Calculated properties

RPBE gives N-site Se in Ga$_{4}$P$_{3}$N (P$\bar{4}$3m) (sublattice concentration 1/4) (remark: doubtful: it includes the strain energy of another functional's geometry) a substitutional energy of -1.38 eV.
r2SCAN gives Te-site I (site 2 of 3) in Cd$_{2}$Zn$_{4}$S$_{3}$Te$_{3}$ (Cm) (sublattice concentration 1/9) a substitutional energy of 0.99 eV.
PBEsol predicts that Sb substituting for Ge in thortveitite-type In2Ge2O7 (C2/m) (1 in 6) (remark: doubtful) has a substitutional energy of 2.36 eV.
LDA gives Zn substituting for In (site 1 of 2) in gamma-InSe (R3m) (1 in 14) (remark: doubtful: it includes the strain energy of another functional's geometry) a substitutional energy of 0.46 eV.
PBEsol predicts that Pt-site Zn in PtNi$_{3}$Al$_{4}$ (C2/m) (sublattice concentration 1/4) has a substitutional energy of 1.71 eV.
SevenNet-l3i5 (machine-learned potential) gives Al-site Zn (site 2 of 5) in WMoAl$_{10}$ (P312) (sublattice concentration 1/30) a substitutional energy of 0.52 eV.
PET-OMat-S (machine-learned potential) predicts that Nb-site Re in sulvanite Cu$_{3}$NbSe$_{4}$ (P$\bar{4}$3m) (sublattice concentration 1/4) has a substitutional energy of 3.21 eV.
PET-OMat-S (machine-learned potential) gives Ge-site In in beta-Ge$_{3}$N$_{4}$ (P6$_{3}$/m) (sublattice concentration 1/12) a substitutional energy of 2.35 eV.
PET-OMat-S (machine-learned potential) predicts that P substituting for S (next to 3 W) in TaWS2Se2 (P3m1) (1 in 8) (remark: doubtful: it includes the strain energy of another functional's geometry) has a substitutional energy of 1.30 eV.
LDA predicts that F-site O in cubic SrF$_{2}$ (sublattice concentration 1/16) has a substitutional energy of 4.65 eV.
PBEsol gives Mo-site Nb in K$_{3}$Mo$_{2}$O$_{7}$I (P6$_{3}$/mmc) (sublattice concentration 1/4) a substitutional energy of 0.00 eV.
LDA predicts that Te-site S in MgCdTe$_{2}$ (P$\bar{4}$m2) (sublattice concentration 1/16) (remark: doubtful: it includes the strain energy of another functional's geometry) has a substitutional energy of -0.72 eV.
r²SCAN+D3(BJ) gives S-site Br (next to 2 Pd and 1 Pt) in PtPdTe$_{2}$S$_{2}$ (Pm) (sublattice concentration 1/8) (remark: doubtful: the cell's symmetry or starting geometry may have kept it from a lower structure) a substitutional energy of 0.17 eV.
LDA predicts that Sn-site Ga in SnSi$_{7}$ (R3) (sublattice concentration 1/4) (remark: doubtful: it includes the strain energy of another functional's geometry) has a substitutional energy of -0.21 eV.
AM05 predicts that Te substituting for As (next to 4 Ga) in Ga2AlPAs2 (P3m1) (1 in 8) (remark: doubtful: it includes the strain energy of another functional's geometry) has a substitutional energy of 1.01 eV.
MACE-MPA-0 (machine-learned potential) predicts that C substituting for As (site 4 of 4) in Al3BAs4 (P3m1) (1 in 16) has a substitutional energy of 1.44 eV.